DFT results

Calculations on the etch step (*Si)2(*SiH)Si• + XeF2(g) → (*Si)2(*SiH)SiF + XeF(g) (the dangling bond taking F from XeF2) on Si(100)(2×1) with two H atoms per dimer (one on each Si) (supercell cross-section 1.18 nm²) with r2SCAN+rVV10 (remark: its k-points omit Γ, so the gap may be too wide) yield an E_HOMO − E_vac of the slab before reaction of -5.10 eV and an energy of the lowest unoccupied state of the initial slab, referenced to vacuum of -3.97 eV. With RPBE//rev-vdW-DF2, we obtain for the reaction H2* → 2 H* on H-precovered (11.7 nm⁻²), Al/Ir-terminated IrAl(110) (cell cross-section 1.02 nm^2) (remark: not checked against measurements) a ΔE_r (each adsorbed species calculated separately) of -0.77 eV. Calculations on InGaZnO4 (R3m) with Sc on 11.1% of the Ga sites (1.4×10²¹ cm⁻³) (crystal with Ga and Zn in separate layers, periodic array of neutral dopants, at the undoped r2SCAN lattice, no spin-orbit coupling) with TASK on r2SCAN geometries (remark: not checked against measurements) yield a host-band free-carrier count per dopant of 0.00. Calculations on a pair of substitutional Al and S atoms on the Ru sublattice of hexagonal Ru (ruthenium) in #194 (supercell of 96 sites, pair distance 3.73 Å, ideal sites 4.27 Å apart, 3 shared host neighbours) with PBEsol on rescaled r2SCAN geometries (remark: the same calculation in r2SCAN missed its lab check on indium's pairs in Cu and Ag; the interaction reaches far, so further shells and periodic images may matter) yield a pair binding energy (positive when binding is favorable) of -0.128 eV. Calculations on an O atom (bonded to 3 In; 3.42 Å from the defect) at interstitial H (charge -1; as a hydroxyl; nearest metals Ga at 2.7 Å, Ga at 2.7 Å, In at 2.8 Å, In at 2.8 Å and Ga at 3.2 Å) in indium gallium oxide (amorphous, 3 In per 1 Ga) with r²SCAN (remark: not checked against measurements; a learned potential made the glass; metals trap two of the electrons, and in HSE06 such forms are almost never as stable as charge +1; includes a lasting rearrangement of the glass; without the cell's charged background, about 0.2 eV higher per unit of positive charge; with the core hole its sign may differ) yield an O 1s binding energy shift without final-state effects, relative to the O average in the defect-free film of -0.16 eV and an O 1s binding energy shift without final-state effects, relative to the same atom in the absence of the defect of 0.20 eV. Calculations on ML SiS (structure type: SnS) (in a form with the cell's two metals shifted opposite ways, on the polar form's lattice) with DFT-LDA (remark: not checked against measurements; the gap closes away from the polar form, so it's sensitive to the k-mesh; the gap closes, so it's sensitive to the k-mesh) yield an E_tot w.r.t. the polar form of 382.65 meV per 4-atom cell. Calculations on the ligand transfer F* + AlH(CH3)2 → H* + AlF(CH3)2, which hands H to a top Al atom (originally bonded to 5 F) on amorphous AlF3 model (1.39 nm^2 surface supercell) with transition-state theory on HSE06-D3(BJ)//r2SCAN+rVV10 (remark: r2SCAN+rVV10 missed its lab check on barriers; a higher saddle may lie on the way; one site of one small amorphous model; the barrier may be largely the molecule's release from another site; the products lie above the transition state) yield a log10 k_ads→TS (s⁻¹) at 150 °C, adsorbed state as reactant of 1.6, a log10 k_ads→TS (s⁻¹) at 250 °C, adsorbed state as reactant of 3.8 and a log10 k_ads→TS (s⁻¹) at 350 °C, adsorbed state as reactant of 5.3. Calculations on Te replacing As neighboring an interstitial H atom in zinc-blende gallium arsenide in #216 (charge 0, atom: As with 4 Ga at 2.43 to 2.46 Å, 3.0 Å from the defect) with r²SCAN yield an As Bader charge q (ground state) of -0.67 e and a defect-induced change in the Bader charge on arsenic of 0.00 e. With r²SCAN, we obtain for Sc replacing Zr in cubic ZrC (zirconium carbide) in #225 a net Bader charge of scandium of 1.73 e, a magnetic moment on the Sc atom of 0 Bohr magnetons, a relaxation volume of -0.8 Å³ and a minimum Sc-C distance of 2.37 Å. With HISS, we obtain for Si replacing Y in cubic yttrium oxide in #206 (6-fold O-coordinated Y site, mean distance 2.28 Å, total magnetic moment 1 μB for q = 0 and 0 μB for q = -1, metastable configuration for q = -1) (remark: one charge is never the lowest (negative U); a lower electronic state was found; the host also self-traps holes; such values missed their lab check) a PL FWHM (0 K, hole capture, initial charge -1) of 0.50 eV. Calculations on a surface O atom (bonded to Ge, and to Zn of the adsorbate; level with the adsorbate-free surface's top heavy atom) beside the adsorbed product of the step O-H* + ZnEt2 → O-ZnEt* + C2H6 on OH/H-terminated Ge(100)-(2×1) (one of each per dimer, all OH on the same side of the dimer row) (adsorbate coverage of 0.78 per nm²) with HSE06 ΔSCF on r2SCAN+rVV10 geometries (remark: its lab check passed, but had no case like this; the product may have lower forms) yield an O 1s BE (vs. E_vac of the adsorbate-free surface, one-point calibration to experiment) of 534.21 eV. Calculations on a Ga atom (bonded to 4 O at 1.81 to 1.86 Å) in In-Ga-Zn oxide (amorphous, 2:1:1 metal atomic ratio) (quenched sample no. 8, free of defects) with LAK on r2SCAN geometries (remark: such values missed their lab check; a learned potential made the glass) yield a ⁷¹Ga quadrupolar coupling constant C_Q of 19.9 MHz. Calculations on Hf replacing Al neighboring Mg replacing Al in alpha-alumina (lowest-energy structure taken separately for each charge) with HSE (remark: the supercell may bias an open shell's anisotropy; its two charges lie on unlike sites or axes; not checked against measurements) yield an ε(0/-1) − E_VBM at ΔV/V = -1.5% (hydrostatic) of 7.283 eV, an ε(0/-1) − E_VBM at ΔV/V = +1.5% (hydrostatic) of 7.186 eV, a (0/-1) charge transition level above the VBM at -2% biaxial strain in the (001) plane of 7.462 eV, a (0/-1) charge transition level above the VBM at +2% biaxial strain in the (001) plane of 6.787 eV, a defect level E(0/-1) − E_v in the most stable orientation, uniaxially stressed along [100] to -1% strain of 7.265 eV and a defect level E(0/-1) − E_v in the most stable orientation, uniaxially stressed along [100] to +1% strain of 7.161 eV. Calculations on the gas-phase dissociative electron attachment e⁻ + Cr(CO)5(NCMe) → Cr(CO)5⁻ + MeCN (NCMe: acetonitrile) with r2SCAN-D4//ωB97X-D3(BJ) (remark: not checked against measurements) yield a thermodynamic threshold (T = 0 K) of -1.03 eV. With r2SCAN+rVV10, we obtain for the etch step (*O)SiF3 + HF(g) + H2O(g) → *OH + H2O(g) + SiF4(g) (HF breaking the last Si-O back bond, with H2O as the proton's relay; once the site has reacted with 2 HF) on amorphous SiO2 with an areal fluorine density of 4.1 atoms/nm² (scission of the 1.60 Å bond at the Si with starting bonds Si-F 1.56, 1.57, 1.57 Å and Si-O 1.60 Å, in-plane cell area 1.45 nm²) (remark: one patch of a glass that a learned potential made; one site of one small amorphous model; the saddle covers only part of the step; the saddle may be that of another motion; the surface is metastable, as it has a lower form; so low a frequency is only rough) a lower bound on the wavenumber of the unstable (imaginary) mode at the TS of 46 1/cm. With PBEsol ΔSCF on HSE06 geometries, we obtain for an O atom (bonded to 2 Si at 1.60 to 1.68 Å with an angle of 146°; 2.5 Å from the defect's centre; at the Si/SiO2 interface at the channel's upper face) at interstitial H (charge +1; 0.9 Å into the Si from the Si/SiO2 interface at the channel's upper face) in a stack of ZrO2/SiO2 on Si(001) (remark: atoms' shifts narrowly missed their lab check; one small model of the interface; a final state kept from drawing electrons into an empty level) an O 1s BE shift vs. the same atom without the defect of 0.83 eV, a contribution of initial-state effects to the oxygen 1s XPS shift compared with the same atom without the defect of 0.80 eV and a final-state contribution to the O 1s core-level shift relative to the same atom without the defect of 0.03 eV. With r2SCAN on r2SCAN+rVV10 geometries, we obtain for a freestanding (100)-oriented film of rocksalt MgO (Fm-3m, 7 cation layers thick) (1 Zn_Mg in a bare 3×3 cell of 79 Å², dopants in the first subsurface cation layer) (remark: the same calculation in r2SCAN+rVV10 missed its lab check) an E_seg relative to the middle of the film (negative means favorable) of -0.047 eV per Zn. With RPBE, we obtain for a lone Al atom adsorbed on Au(111) with both in-plane lattice constants expanded by 1.5% (remark: the same calculation in r2SCAN+rVV10 missed its lab check on metal adatoms; the adatom is metastable, as it's lower once it enters or rearranges the surface) a ΔE_ads from the free atom (negative = exothermic) of -3.069 eV. Calculations on In on Hf's site next to S on O's site in monoclinic HfO2 in P21/c (charge +1, on the O site with 3 Hf at 2.04 to 2.14 Å) with r²SCAN yield a q_Bader(O) for one atom 2.0 Å from the defect center of -1.17 e, a Bader charge on a single O atom at 2.4 Å from the defect centre, the lower of 2 distinct values there of -1.35 e, a partial charge q from Bader analysis of one O atom 2.4 Å away from the defect center, the higher in signed value of 2 types there of -1.28 e, a q_Bader(O) for one atom 2.6 Å from the defect center of -1.34 e, a q_Bader(Hf) for one atom 2.9 Å from the defect center of 2.61 e and a q_Bader(Hf) for one atom 3.0 Å from the defect center of 2.56 e. With rev-vdW-DF2, we obtain for the decomposition of SiHCl3* to SiHCl2* + Cl* on the Ni/Si termination of NiSi(111) in the presence of preadsorbed nickel (7.8 atoms/nm²) (cell cross-section 1.16 nm^2) (remark: this method missed its lab check on clean surfaces' barriers; an adsorbed state may be short-lived; only an estimate, as no saddle converged) an E_a of the reverse step, with the products adsorbed apart as the reference of 1.26 eV. Calculations on an O atom (bonded to 2 Ga and 1 Zn; 2.98 Å from the defect) at an O vacancy holding one H (charge +1; as H on metal; the missing O was bonded to 1 Ga and 3 Zn; nearest metals Ga at 1.8 Å, Zn at 2.0 Å, Zn at 2.5 Å, Zn at 2.7 Å and Ga at 3.2 Å) in gallium zinc oxide (amorphous, 1 Ga per 5 Zn) with HSE06 on r2SCAN geometries (remark: such values missed their lab check; a learned potential made the glass) yield a ¹⁷O NMR quadrupolar coupling parameter C_Q of 5.19 MHz. With optB86b-vdW on r2SCAN geometries, we obtain for Cr migration by the vacancy mechanism in Ru2Al3 in I4/mmm (on Al's site, paired with a vacancy of Al) a m_Cr at the TS of 1.13 Bohr magnetons. Calculations on the band of the rock of NH2 bonded to Si (the 2nd highest in wavenumber of 3 such; one mode per cell) at the reacting site before the step N-H* + N-Hf(NH2)3* → (N)2Hf(NH2)2* + NH3 (earlier: HfCl4 binds at N-H and loses Cl as HCl, then NH3 replaces the grafted group's Cl with NH2, releasing HCl (three times)) on β-Si3N4(0001) covered with NH2 (6.0 nm⁻²) and NH (6.0 nm⁻²) (supercell cross-section 1.5 nm²) with GGA-PBEsol (remark: not checked against measurements) yield an IR intensity per cell from the dynamic dipole normal to the surface of 1.8 km/mol. Calculations on CCCH(O)O(ads) → CCCHO(ads) + O(ads) on the Ir(100) surface with optB88-vdW//rev-vdW-DF2 (remark: the same calculation in rev-vdW-DF2 missed its lab check) yield an activation energy (E_a) relative to the adsorbed reactant state of 0.15 eV. With r²SCAN, we obtain for Be replacing Al in YAG (YAG) in #230 (24d site, 4-fold O coordination, mean distance 1.77 Å) a number of unpaired spins in charge state +2 of 1, a number of unpaired spins in charge state 0 of 1 and a number of unpaired spins in charge state -1 of 0.0. Calculations on Ag replacing Mg in B1 magnesium oxide (charge +2, spin 1/2, about D4h symmetry, nucleus: Mg with 6 O at 2.04 to 2.11 Å, 4.28 Å from the atom with the most spin, mean of 2 alike) with DD-PBE0 on HSE06 geometries yield a ²⁵Mg quadrupolar coupling constant C_Q of 0.57 MHz and an integrated spin magnetization in the atom's Voronoi volume of 0.008 electrons. With r²SCAN, we obtain for InAs in F-43m (under a constant hydrostatic tension of 2 GPa, in tension along [100], other stresses relaxed, stress and strain counted from the hydrostatic state) a separation of the indium–arsenic neighbours most extended by the load at 12.5% applied tensile strain of 2.741 Å, a separation of the indium–arsenic neighbours most extended by the load at 15% applied tensile strain of 2.758 Å, a separation of the indium–arsenic neighbours most extended by the load at 17.5% applied tensile strain of 2.777 Å, a separation of the indium–arsenic neighbours most extended by the load at 20% applied tensile strain of 2.797 Å, a separation of the indium–arsenic neighbours most extended by the load at 22.5% applied tensile strain of 2.818 Å and a separation of the indium–arsenic neighbours most extended by the load at 25% applied tensile strain of 2.839 Å. With ωB97X-D3(BJ), we obtain for the reactant complex (RC) for InF3 + HN(CH3)2 → In(N(CH3)2)F2 + HF (protolysis, gas phase) (2S+1 = 1) a molar entropy at 298 K and 1 bar referenced to the isolated reactants of -153.6 J/(mol K) and a Hirshfeld charge of the first reactant fragment of -0.36 e. Calculations on an In atom (with a share of the trapped electrons; neighbours O at 2.17, 2.20, 2.34, 2.41 and 2.56 Å; nearest metal In at 3.03 Å; 1.94 Å from the defect) at an O vacancy (charge 0; the missing O was bonded to 2 In, 1 Ga and 1 Zn; nearest metals In at 1.7 Å, In at 1.9 Å, Zn at 2.6 Å, Ga at 3.2 Å and Ga at 3.3 Å) in In-Ga-Zn oxide (amorphous, 5:1:3 metal atomic ratio) with LAK ΔSCF on r2SCAN geometries (remark: not checked against measurements; a learned potential made the glass) yield a ΔBE(In 3d) relative to the In mean in the defect-free film of -0.08 eV. Calculations on an O atom (bonded to 2 In and 1 Ga; 3.00 Å from the defect) at an O vacancy holding one H (charge -1; as H on metal; the missing O was bonded to 2 In and 1 Ga; nearest metals Ga at 1.9 Å, In at 2.3 Å, In at 2.5 Å, In at 3.6 Å and Ga at 3.7 Å) in amorphous In-Ga oxide (In:Ga = 1:1) with LAK on r2SCAN geometries (remark: such values missed their lab check; a learned potential made the glass; it may ionize in a larger cell; metals trap two of the electrons, and in HSE06 such forms are almost never as stable as charge +1) yield a ¹⁷O NMR quadrupolar coupling parameter C_Q of 3.58 MHz. Calculations on Cl at an interstitial site in amorphous InGaZnO4 formed by cooling at 3 K/ps (site-averaged) with HISS (remark: a learned potential made the glass; not checked against measurements; a lower hop is often missed; one hop doesn't show how mobile it is) yield a minimum Cl jump barrier, charge state -1 of 1.14 eV. Calculations on 2H-WSe2 (P63/mmc) substitutionally doped with rhenium to 3.2×10²⁰ cm⁻³ (2% of the tungsten sites) (no SOC, bulk layered, periodic neutral dopants at the undoped r2SCAN+rVV10 lattice constants, mm2 site) with r2SCAN on r2SCAN+rVV10 geometries (remark: not checked against measurements; another form is close in energy, and other methods may prefer it) yield a theoretical average energy of the spin-majority Re d gap state, referenced to the valence-band maximum of 0.84 eV, a theoretical majority-spin in-gap Re d level, bottom relative to E_VBM of 0.78 eV, a theoretical top of the spin-majority Re d states within the gap relative to the valence band maximum of 0.87 eV, a filling of the majority-spin Re d level in the gap of 100 % and a fraction on Re of the majority-spin Re d level in the gap of 31 %.